First-principles data

formula  symmetry  system  method  result
monoclinic ordered HfTe1.5S1.5  Pm  -  PBE+D3(BJ)  lattice constant a 5.353 Å; lattice constant b 3.700 Å; lattice constant c 9.619 Å; density 7.316 g/cm³; mean distance to the nearest neighbour 2.615 Å; β of the conventional cell 95.08 °
tetragonal RhAl3  P4/mmm  Ni atom occupying a Rh lattice site, 1/8 substitution  GGA-PBE  lattice constant a 2.832 Å; lattice constant c 7.596 Å; mean distance from the doped site to its 12 nearest neighbours 2.646 Å; change in volume per atom -0.816 %
trigonal lanthanum yttrium oxide  P-3m1  -  GGA-PBEsol  lattice constant a 3.777 Å; lattice constant c 11.83 Å
trigonal ordered Cd0.5Zn0.5Te  P3m1  In atom occupying a Cd lattice site (site 1 of 2), 1/8 substitution  GGA-PBEsol  lattice constant a 4.444 Å; lattice constant c 14.67 Å; mean distance from the doped site to its 4 nearest neighbours 2.873 Å; change in volume per atom 1.083 %